DFT results

## reaction Ti(CH3CH(CH3)O)* + H* → Ti* + CH3CH(CH3)OH* on N/Ti-terminated TiN(100)
rev-vdW-DF2 results
remark: this method missed its lab check; the saddle is only one stage's, and another may be higher; DFT didn't follow the whole path
reaction barrier referenced to the separately adsorbed reactants: 1.39 eV

## α-cristobalite SiO2(101) with 4.9 single silanols per nm², reaction O-Mo(NtBu)2(NMe2)* + NH3 → O-Mo(NtBu)2(NH2)* + HNMe2 (co-reactant's ligand exchange; following O-H* + Mo(NtBu)2(NMe2)2 → O-Mo(NtBu)2(NMe2)* + HNMe2; the grafted Mo is bonded to one O of the surface), 1.63 nm² cell
transition-state theory on RPBE//r2SCAN+rVV10 results
remark: r2SCAN+rVV10 missed its lab check on barriers; a higher saddle may lie on the way; a lower path may exist
common logarithm of the rate constant in s⁻¹ for the adsorbed reactant to cross the barrier at 300 °C: -1.4
common logarithm of the rate constant in s⁻¹ for the adsorbed reactant to cross the barrier at 400 °C: 0.6

## BCl₃ on the 2×1 reconstructed Si(100) surface terminated by one H per dimer atom, molecular adsorption, coverage 0.85 nm⁻²
RPA@PBEsol//r2SCAN+rVV10 results
remark: not checked against measurements
Ead (negative values indicate attraction to the surface): -0.21 eV

## isolated Cu⁰–Kr⁰ atom pair, vs. Ecm, classical scattering on the repulsive part of V(r), lowest state found
scalar-relativistic LDA results
remark: not checked against measurements
diffusion cross section at 100 eV: 3.75 Å²
diffusion cross section at 300 eV: 2.36 Å²
diffusion cross section at 1000 eV: 1.34 Å²
diffusion cross section at 3000 eV: 0.691 Å²

## Ag-doped Mo(110) (one substitutional dopant, site 4.4 Å below the surface)
BEEF-vdW on rescaled rev-vdW-DF2 geometries results
remark: the same calculation in rev-vdW-DF2 missed its lab check on pure metals
substitution energy of Ag for Mo relative to bulk Ag and bulk Mo: 2.00 eV

## NH₂/NH-terminated amorphous Si₃N₄ (4.3 NH₂/nm², 4.3 NH/nm²), reaction N-H* + Hf(OiPr)4 → N-Hf(OiPr)3* + iPrOH (Hf(OiPr)4 = tetraisopropoxohafnium) at a full inhibitor layer of acetylacetone (enol) (bound by Hacac + NH2* → C5H7O2* + NH3; 3.4 per nm²), less one molecule per cell,, slab cell with a surface area of 1.16 nm²
ωB97M-V//r2SCAN+rVV10 results
remark: not checked against measurements; crowded by its periodic images; from a constrained structure, not a true saddle; its edge-sharing tetrahedra may be unusually reactive; one patch of a glass that a learned potential made; the slab has a lower form
Ea from the adsorbed state: 2.49 eV

## uncovered (111) face of copper, surface Cu atom (bonded to 9 Cu, and to Cl of the adsorbate; level with the adsorbate-free surface's top heavy atom; one of 9 alike) beside the adsorbed product of the step MoCl3* → MoCl2* + Cl* (earlier: MoCl5 dissociates at its bond to Cl, then the fragment gives Cl to the face), θ = 1.14 nm⁻²
RPBE ΔSCF on r2SCAN+rVV10 geometries results
remark: its lab check passed, but had no case like this; the product may have lower forms
Fermi-referenced Cu 2p3/2 XPS binding energy calibrated to a single measured peak: 932.64 eV
Cu 2p3/2 binding energy shift relative to the substrate peak: -0.17 eV

## vapor-phase SiH₄ addition to MoO₂Br₂ producing Mo(SiH₃O)(OH)Br₂
ωB97X-D3(BJ) results
distance in the product between the formerly bonded H and Si atoms: 4.84 Å
H–Si Mayer bond order in the product (broken bond): 0.00
newly formed H–O bond distance in the product: 0.97 Å
MBO(H–O) for the new bond in the product: 0.93
newly formed Si–O bond distance in the product: 1.67 Å
MBO(Si–O) for the new bond in the product: 0.98

## C (space group Fd-3m), interstitial Cl
HSE06 results
remark: a lower state may be missing; this method missed its lab check
highest stable charge state: 1 e
lower end of the stable charge-state range: -1 e

## polar orthorhombic (Pca21) Hf0.5Zr0.5O2 with C on 6.25% of the cation sites, stress-free, one quasi-random Hf15Zr15C2O64 cell, uniform polarization reversal with oxygen crossing the cation planes, through Pbcm
r2SCAN+rVV10 results
remark: not checked against measurements
barrier height for polarization switching: 208.0 meV per formula unit
relative energy of the reversed state (initial state = 0, dopants not redistributed): -1.3 meV per formula unit
spontaneous polarization Ps (half the switched charge along c): 71.7 μC/cm²

## tetragonal Zr₃Al₂ (space group P4₂/mnm), r2SCAN lattice parameters and atomic positions
LAK + Boltzmann transport with a constant mean free path results
remark: the same calculation in r2SCAN missed its lab check; so anisotropic that a polycrystal's value can lie far from the mean
295 K ordinary Hall coeff. (low field, B along a, − for electrons, + for holes): 0.873 ×10⁻¹⁰ m³/C
low-field ordinary Hall coefficient RH at 295 K for B ∥ c: 5.50 ×10⁻¹⁰ m³/C
direction-averaged ordinary low-field Hall coefficient RH at 295 K (negative for electrons): 2.42 ×10⁻¹⁰ m³/C

## SiCl₂I* → SiClI* + Cl* step on the Ni-terminated δ-Ni₂Si(100) slab (axes b < a < c)
rev-vdW-DF2 results
remark: not checked against measurements; a bond is so stretched that an adsorbate may be little more than its pieces; an adsorbate has partly split
reaction energy relative to isolated adsorbed species, without coadsorbate interactions: -0.25 eV

## wurtzite GaN co-doped with Li (8.33% of cation sites) and P (8.33% of cation sites), stress-free, Ga₄₀Li₄P₄N₄₈ SQS supercell, one configuration, monodomain
r2SCAN results
remark: not checked against measurements
stiffness coefficient C11: 313 GPa
stiffness coefficient C12: 114 GPa
stiffness coefficient C13: 86 GPa
stiffness coefficient C33: 314 GPa
stiffness coefficient C44: 85 GPa

## tetragonal polymorph of ZrO₂ (P42/nmc) with 12.5% of its cation sites taken by Sc and 12.5% by Nb, unstressed, disorder represented by a single Zr₂₄Sc₄Nb₄O₆₄ quasirandom cell
r2SCAN+rVV10 results
remark: not checked against measurements
bulk modulus (Voigt–Reuss–Hill average): 156 GPa
G_VRH: 52 GPa

## wurtzite GaN co-doped with Mg (12.5% of cation sites) and Si (12.5% of cation sites), unstressed, disorder represented by a single Ga₃₆Mg₆Si₆N₄₈ quasirandom cell
PBEsol results
remark: not checked against measurements
a-axis lattice parameter: 3.174 Å
unit-cell dimension along the c axis: 5.154 Å

## Rh2Si (space group Pnma), (102) surface, outer planes as cut: Rh/Rh/Rh/Rh at depths of 0.0/0.4/0.6/0.7 Å, axes: 5.5 × 3.9 × 7.4 Å
r2SCAN+rVV10//rev-vdW-DF2 results
remark: not checked against measurements
E_surf (at mid-range chemical potentials): 3.16 J/m2